First-principles data

rev-vdW-DF2 gives the band of the symmetric Si-C stretch of CH3 bonded to Si (mixed with the symmetric Si-O stretch of O bonded to two Si; one mode per cell) at the reacting site before the step O-SiMe3* + InMe3 → O-InMe2* + SiMe4 (earlier: SiMe3(NMe2) binds at O-H and loses NMe2 as HNMe2) on OH-terminated α-cristobalite SiO2(101) with 4.9 single Si-OH groups per nm² (A_cell = 1.6 nm²) a mean length of the stretching bonds of 1.871 Å.

rev-vdW-DF2 gives the band of the C-H stretch of CH3 bonded to In and Mo (the lower in wavenumber of 2 such; one mode per cell) at the reacting site after the step InMe3 → InMe2* + Me* on pristine Mo(110) (A_cell = 1.1 nm²) (remark: the product may have lower forms) a mean length of the stretching bonds of 1.143 Å.

rev-vdW-DF2 predicts that the band of the C-C stretch of CH bonded to two C and Ru (mixed with the bend of CH bonded to two C and Ru; the higher in wavenumber of 2 such; 2 modes per cell) at the reacting site after the step O-H* + RuCp2 → O-Ru(C5H5)* + CpH on (-111) facet of monoclinic HfO2 hydroxylated to 2.3 terminal and 2.3 bridging OH sites per nm² (A_cell = 1.3 nm²) (remark: the product may have lower forms) has a mean length of the stretching bonds of 1.439 Å.

GGA-PBEsol predicts that the band of the Si-N stretch of NH bonded to Hf and Si (one mode per cell) at the reacting site after the step N-H* + Hf(NEtMe)4 → N-Hf(NEtMe)3* + HNEtMe on NH2/H-terminated Si(100)-(2×1) (one of each per dimer, all NH2 on the same side of the dimer row) (A_cell = 1.2 nm²) (remark: the product may have lower forms) has a mean length of the stretching bonds of 1.728 Å.